DFT results

Compound, Space group, Case, Theory, Remark, Result
Re2Al, I4/mmm, Al on Re's site paired with one Re vacancy, RPBE, not checked against measurements, "binding energy of the complex (Re vacancy and Al on Re's site, positive = bound) 0.94 eV"
nitrogen-for-selenium substitution paired with a neighbouring selenium vacancy within the same selenium sublayer of free-standing 1L 2H-MoSe2, -, -, hybrid DFT (HSE06), not checked against measurements, "binding energy of the complex (neutral defects, positive = bound) 0.11 eV"
cubic LiAl, "Fd-3m, No. 227", aluminum vacancy, RPBE, not checked against measurements; its lowest form is Li vacancy plus Li on Al's site, "binding energy of the complex (Li vacancy and Li on Al's site, positive = bound) -0.07 eV"
Ta_Mo + H adatom pair in a suspended 2H-MoTe2 monolayer, -, -, hybrid DFT (HSE06), the same atoms are lower as another defect; not checked against measurements, "binding energy of the complex (neutral defects, positive = bound) 1.15 eV"
tetragonal Mo5Si3, "I4/mcm, No. 140", Mo–Si vacancy pair, DFT (PBEsol), not checked against measurements, "binding energy of the complex (Si vacancy and Mo vacancy, positive = bound) 0.00 eV"
adjacent W and S vacancies in a freestanding 2H-WS2 monolayer, -, -, rev-vdW-DF2, not checked against measurements, "binding energy of the complex (neutral defects, positive = bound) 1.87 eV"
complex of substitutional In_B and a neighboring H adatom in an isolated h-BN monolayer, -, -, hybrid DFT (HSE06), depends on the cell's size; not checked against measurements, "binding energy of the complex (neutral defects, positive = bound) 3.57 eV"
vanadium on Hf's site beside a vacancy of S in free-standing monolayer 1T-HfS2, -, -, hybrid DFT (HSE06), not checked against measurements, "binding energy of the complex (neutral defects, positive = bound) 2.61 eV"
rhombohedral Al5Mo, "R-3c, No. 167", Al–Mo vacancy pair, DFT (PBEsol), not checked against measurements, "binding energy of the complex (Al vacancy and Mo vacancy, positive = bound) 0.06 eV"
orthorhombic HfSi2, "Cmcm, No. 63", substitutional Hf on the Si sublattice paired with a single Si vacancy, DFT (r2SCAN), not checked against measurements, "binding energy of the complex (Si vacancy and Hf on Si's site, positive = bound) -0.02 eV"
orthorhombic HfSi, "Pnma, No. 62", substitutional Hf on the Si sublattice paired with a single Si vacancy, DFT (PBEsol), not checked against measurements, "binding energy of the complex (Si vacancy and Hf on Si's site, positive = bound) 1.36 eV"
Zr on W's site beside O on Se's site in free-standing monolayer 2H-WSe2, -, -, r2SCAN+rVV10, not checked against measurements, "binding energy of the complex (neutral defects, positive = bound) 0.49 eV"